Simulation summary

Compound & Case & Functional & Remark & Result \\
\hline
HfO2 with a largely disordered CdNb metal gate, interfacial oxygen 7 nm⁻² & - & r2SCAN & a learned potential made the glass & work function of the separated electrode 4.545 eV \\
Ir2P(100)/HoTe(100) junction & - & r2SCAN+rVV10 & - & work per unit area to separate the interface into two free surfaces 3.04 J/m²; shortest interatomic distance across the interface 2.63 Å; Φ(Ir2P) − Φ(HoTe) 1.82 eV \\
cubic CuI(110)/ScTaO4(110) heterojunction & - & r2SCAN+rVV10 with HSE06 band edges & - & VBO (CuI − ScTaO4) 3.11 eV; CBO (CuI − ScTaO4) -0.13 eV \\
WSi2(001)/Ru(0001) junction & - & r2SCAN+rVV10 & - & work per unit area to separate the interface into two free surfaces 4.89 J/m²; shortest interatomic distance across the interface 2.29 Å; Φ(WSi2) − Φ(Ru) -0.56 eV \\
Imm2 Cu2SnTe3(010) on P42/mnm MnO2(110) & - & r2SCAN+rVV10 & - & shortest interatomic distance across the interface 1.94 Å; interfacial dipole energy -2.66 eV \\
PdCoO2(01-12) deposited on BP(111)B & - & r2SCAN+rVV10 with HSE06 band edges & this method failed a lab check: a barrier's change between two metals on one substrate & electron Schottky barrier 1.45 eV; hole Schottky barrier 0.51 eV \\
Im-3m Ta(110) on F-43m CdS(110) & - & r2SCAN+rVV10 & - & shortest interatomic distance across the interface 2.51 Å; interfacial dipole energy 0.46 eV \\
Si→N substitution at the CoSi2(001)/Si(001) interface (7-fold coordination model) & 0.84×10¹⁴ per cm² & r2SCAN & another sort of site lies lower; the contact is strongly strained; an idealized interface; this method failed its lab check & segregation energy relative to bulk silicon -0.48 eV; dopant energy at the interface relative to that in bulk CoSi2 -2.46 eV \\
ZrGa2 on GaN(10-10) & - & r2SCAN with HSE06 band edges & this method failed its lab check & electron Schottky barrier 0.72 eV; hole Schottky barrier 2.43 eV \\
Si(110)/AgAlS2(110) junction & - & r2SCAN+rVV10 & - & reversible work per unit area to separate the interface into two free surfaces 1.48 J/m²; shortest interatomic distance across the interface 2.17 Å; dipole at the interface 0.32 eV \\
HgCdTe2(112) [zincblende (110)]/ZnSnSb2(110) heterojunction, lattice match 4 & - & r2SCAN+rVV10 with dielectric-dependent hybrid r2SCAN band edges & not checked against measurements & VBO (HgCdTe2 − ZnSnSb2) -0.49 eV; CBO (HgCdTe2 − ZnSnSb2) -0.32 eV \\
SrTl(110)/Bi2O2Se(103) junction & - & r2SCAN+rVV10 & this method failed a lab check: work of separation & work per unit area to separate the interface into two free surfaces 1.45 J/m² \\
NbSb2(20-1) deposited on MoSe2(0001) & - & r2SCAN+rVV10 with HSE06 band edges & this method failed a lab check: a barrier's change between two metals on one substrate & electron Schottky barrier 0.87 eV; hole Schottky barrier 0.53 eV \\
InAs1−xSbx (x = 0.125)/AlSb interface, (110) orientation, at the in-plane lattice constant of Al0.5625Ga0.4375Sb & - & HSE06 + SOC & - & CBO (AlSb − InAs0.875Sb0.125) 1.440 eV; VBO (InAs0.875Sb0.125 − AlSb) -0.070 eV; calculated band gap E_g of InAs0.875Sb0.125 0.130 eV; calculated band gap E_g of AlSb 1.500 eV \\
InGaP2(001)–Ni4B3 interface & - & r2SCAN & - & interface energy per unit area 0.97 J/m² \\
Sb(01-15) deposited on Sr2Si(001) & - & r2SCAN+rVV10 with HSE06 band edges & this method failed a lab check: a barrier's change between two metals on one substrate & electron Schottky barrier 0.38 eV; hole Schottky barrier 0.41 eV \\